According to HISS, Zr5Ti (C2/m, #12) (remark: doubtful: it relaxed to a cell whose proportions differ from the given one's by over 8%) has a lowest optical phonon at the zone centre (negative if imaginary) of -125.8 cm⁻¹. According to PBEsol, Cd4MgS2Se3 (R3m, #160) (under uniaxial strain of -1.5% in the [0001] direction) has a lowest optical phonon at the zone centre (negative if imaginary) of 24.54 cm⁻¹. According to PBEsol, Ni4Pt (I4/m, #87) has a lowest optical phonon at the zone centre (negative if imaginary) of 161.4 cm⁻¹. According to PBEsol, Cr3Si-type V3As has a lowest optical phonon at the zone centre (negative if imaginary) of 159.2 cm⁻¹.